First-principles data

Within HSE06, RuLa6Te5 (space group C2/m) is found to have a calculated band gap of 0.00 eV. RbH3As4O12 (space group P1) was studied in r²SCAN shifted to the HSE06 gap, where its refractive index at 589 nm (at 37° from a) equals 1.68, its refractive index at 589 nm (at 20° from c) equals 1.70 and its refractive index at 589 nm (at 44° from b) equals 1.71. Within r²SCAN, Li2TaO3 (space group Immm) is found to have a colour CIELAB (L*) of 65, a colour CIELAB (a*) of -5, a colour CIELAB (b*) of 11 and a colour CIELAB (C*) of 12. Within r²SCAN+rVV10, CdTl2K2Cl6 (space group C2/m) is found to have a calculated least direct gap of 4.03 eV and a calculated band gap with spin-orbit coupling of 3.72 eV. HfP4S12 (space group I41/a) was studied in r²SCAN, where its elastic constant (C11) equals 29.9 GPa, its elastic constant (C12) equals 18.0 GPa, its elastic constant (C13) equals 18.7 GPa, its elastic constant (C33) equals 118 GPa, its elastic constant (C44) equals 6.9 GPa and its elastic constant (C66) equals 4.3 GPa. Ge3S2Cl2 (space group C2/m) was studied in r²SCAN+rVV10, where its hole density of states mass equals 2.2 m_e, its effective density of valence states at 300 K equals 8.1e+19 per cm³ and its distance to the next valence band equals 0.81 eV. Within r²SCAN, Sc2CaBaF10 (space group I4/mmm) is found to have an electron mass (in the ab plane) of 47 m_e. Within r²SCAN, Ni2FeCr (space group P4/mmm) is found to have a magnetisation of 0.027 T and a spin polarisation at Fermi level of 84 %.